- (110)-oriented Co$_2$FeAl surface (Fm$\bar{3}$m): r2SCAN meta-GGA work function Φ 4.77 eV
- (001)-oriented Ba$_3$Cu$_2$Ge$_2$ surface (Immm): r2SCAN+rVV10 work function Φ 2.04 eV
- (112)-oriented Ni$_5$Be$_4$Si$_2$ surface (Immm), no spin: r2SCAN meta-GGA work function Φ 4.72 eV
- (0001)-oriented Nb$_2$CCl$_2$ MXene surface (P$\bar{3}$m1): r2SCAN+rVV10 work function Φ 4.28 eV
- La4Ir2O9 (P321), (10-10) surface: r2SCAN meta-GGA work function Φ 4.31 eV
- (100)-oriented ThOs$_2$P$_2$ surface (P4/nmm): r2SCAN meta-GGA work function Φ 4.06 eV
- (0001)-oriented Zr$_6$CO$_2$ surface (P$\bar{3}$1m): r2SCAN meta-GGA work function Φ 3.83 eV
- (0001)-oriented Co$_2$Al$_2$Ge surface (P$\bar{3}$m1), no spin: r2SCAN meta-GGA work function Φ 4.45 eV
- (0001)-oriented CsLa$_4$InTe$_4$ surface (R$\bar{3}$m): r2SCAN+rVV10 work function Φ 1.62 eV
- (210)-oriented cubic inverse perovskite Ca$_3$SiO surface: DFT (PBEsol) work function Φ 2.83 eV
- (151)-oriented Pd$_5$Au$_4$Sn surface (Cmmm): DFT (PBEsol) work function Φ 5.16 eV
- (001)-oriented NbFeSn surface (Pnma): r2SCAN meta-GGA work function Φ 4.42 eV
- La4Os (I41/amd), (101) surface: DFT-LDA work function Φ 2.91 eV
- (311)-oriented ThTcCoSi$_2$ surface (Cccm): r2SCAN meta-GGA work function Φ 3.95 eV
- (010)-oriented CsPd$_2$Rh$_2$O$_8$ surface (P2$_1$/m): r2SCAN meta-GGA work function Φ 3.40 eV
- (100)-oriented Ca$_2$Ti$_4$O$_7$ surface (I4/mmm): r2SCAN meta-GGA work function Φ 2.43 eV
- (111)-oriented ThAuH surface (Cmcm): r2SCAN meta-GGA work function Φ 3.58 eV
- (20$\bar{2}$1)-oriented ZrRuAs surface (P$\bar{6}$2m): r2SCAN meta-GGA work function Φ 3.96 eV
- (0001)-oriented Zr$_4$InC$_2$ surface (P6$_3$/mmc): r2SCAN meta-GGA work function Φ 4.52 eV
- (10$\bar{1}$0)-oriented La$_3$Th$_2$Si$_3$C surface (P6$_3$/mcm): r2SCAN meta-GGA work function Φ 2.79 eV
- ScFeB2 (Pnma), (101) surface: r2SCAN meta-GGA work function Φ 3.34 eV
- (100)-oriented TiRu$_4$Ga$_5$ surface (Cmmm): r2SCAN meta-GGA work function Φ 3.50 eV
- (001)-oriented Ru$_3$Ga$_2$Al$_2$ surface (I4/mmm): r2SCAN meta-GGA work function Φ 3.52 eV
- (02$\bar{2}$1)-oriented LiNi$_2$Ge$_2$ surface (P$\bar{3}$m1), no spin: r2SCAN meta-GGA work function Φ 4.06 eV
- (121)-oriented FeIr$_4$ surface (I4/m): r2SCAN meta-GGA work function Φ 5.31 eV
- (01$\bar{1}$8)-oriented Y$_2$Ni$_2$S surface (R$\bar{3}$m): DFT (PBEsol) work function Φ 3.57 eV
- Zr2Si (I4/mcm), (111) surface: r2SCAN meta-GGA work function Φ 3.66 eV
- NbCoP (Pnma), (210) surface: r2SCAN meta-GGA work function Φ 4.36 eV
- ZrZnIn (P63/mmc), (11-20) surface: r2SCAN meta-GGA work function Φ 4.47 eV
- (100)-oriented CsPt$_4$Si$_4$ surface (I4/m): r2SCAN meta-GGA work function Φ 2.84 eV
- (0001)-oriented Ti$_4$Au$_2$SiC$_2$ surface (P6$_3$/mmc): DFT (PBEsol) work function Φ 4.05 eV
- (001)-oriented Y$_2$Ge$_2$SCl surface (P4/nmm): r2SCAN+rVV10 work function Φ 3.12 eV